First-principles data

Compound, Space group, System, Theory, Remark, Result
Pt5S3Se5Te2, P3m1, "As substituting for S (site 3 of 3), 1 in 9", r2SCAN+D3(BJ), -, substitution energy 0.26 eV
AgCu2Al4, #166, "neutral V_Cu defect, 28-atom cell, from the pure elements", SevenNet-0 (machine-learned potential), -, formation energy 0.62 eV
BaMnP(100), #129, 5.7 Å film, HSE, -, magnetic moment 1.09 μB/atom
Ca3Pt6PdB2, C2/m, -, r²SCAN, -, density of states within about 0.4 eV of the Fermi level 0.246 states/eV per atom
Y3Zn, #123, "neutral V_Y defect (4-fold site), 32-atom cell, Y-rich", HSE, doubtful: it includes the strain energy of another functional's geometry, formation energy 2.20 eV
SrPdSi3, I4mm, "(100) surface, 4.3 Å film", HSEsol, -, calculated band gap 0.00 eV
W2Mo2GeSi7, #99, -, SOGGA, -, density of states within about 0.4 eV of the Fermi level 0.145 states/eV per atom
Sc4Au2AgGa, #166, -, GGA-PBEsol, -, lowest optical phonon at the zone centre (negative if imaginary) 46.44 cm⁻¹
In4AlAs5, I-4, "(100) surface, 9.5 Å film", r2SCAN+rVV10, -, calculated band gap 1.01 eV
ordered W0.25Mo0.75Se2, #44, "neutral Mo_i defect, 24-atom cell", r2SCAN+rVV10, "doubtful: the cells may differ in a second way, such as a distortion that only some of them made, so their differences needn't come from the stated change", largest shift of a host atom 1.041 Å
BiB2O4F, #145, "In_B defect (next to 1 F and 3 O), 1 in 6", HSE, -, substitution energy 3.71 eV
HfTiSe3Te, #6, "neutral V_Se defect (site 1 of 3), 24-atom cell", optB88-vdW, -, density of states within about 0.4 eV of the Fermi level 0.499 states/eV per atom